DFT results

DFT-PBEsol predicts that Sr₃In₄Ga₂ [C2/m] has an incompressibility of 39 GPa.
SOGGA predicts that BaPtTe [Cmcm] has an incompressibility of 67 GPa.
rVV10 predicts that In2Ga4Te3S3 [Cm] has an incompressibility of 27 GPa.
MACE-MPA-0 (machine-learned potential) gives Sc8Cd3Ag [C2/m] an incompressibility of 52 GPa.
PET-OMat-S (machine-learned potential) predicts that Bi₃InTe₆ [Cmc2₁] has an incompressibility of 23 GPa.
DFT-PBEsol predicts that Co₄Pt₄Ni [I4/mmm] has an incompressibility of 252 GPa.
DFT-PBEsol predicts that GaGe₂Bi [I-42d] has an incompressibility of 51 GPa.
SevenNet-0+D3(BJ) (machine-learned potential) gives TaWReS6 [Cm] an incompressibility of 63 GPa.
GFN1-xTB (tight binding) predicts that HfTi₅N₅ [C2/m] has an incompressibility of 213 GPa.
DFT-PBEsol gives Sc₂ZrGa₂ [P4/mbm] an incompressibility of 92 GPa.
DFT-PBEsol gives Rh2Ir3Pt3 [C222] an incompressibility of 328 GPa.
PET-OMAD-S (machine-learned potential) predicts that BaCaAs₂ [P-6m2] has an incompressibility of 40 GPa.
PET-OMAD-S (machine-learned potential) predicts that Ir₄Sb₄SeS₃ [R3] has an incompressibility of 144 GPa.
DFT-PBEsol predicts that Mg₂Cd₄SSe₅ [P1] has an incompressibility of 52 GPa.
PET-OMat-S (machine-learned potential) predicts that Pd₂Au₂AgCu₂ [C2/m] has an incompressibility of 137 GPa.
PET-OMat-S (machine-learned potential) gives HfZr₃Ru₄Co₁₆ [P-43m] an incompressibility of 187 GPa.
DFT-PBEsol predicts that Ag₃RhPt₅ [Fmm2] has an incompressibility of 217 GPa.
DFT-r2SCAN predicts that Cs₂K₂CdAs₂ [R-3m] has an incompressibility of 14 GPa.
DFT-PBEsol gives Sc₃Rh₄Cu [R-3m] an incompressibility of 163 GPa.
PET-OMat-S (machine-learned potential) gives CeNiSi₄ [Cmcm] an incompressibility of 107 GPa.
MACE-MPA-0 (machine-learned potential) predicts that Ti₂Cu₃Al [P6₃/mmc] has an incompressibility of 132 GPa.
MACE-MPA-0 (machine-learned potential) predicts that RhCo₃Ir₅ [Imm2] has an incompressibility of 299 GPa.
DFT (LDA) gives Ag₂HgSnS₂Se₂ [Fmm2] an incompressibility of 63 GPa.
DFT-PBEsol predicts that KAuCdS₂ [P2/c] has an incompressibility of 24 GPa.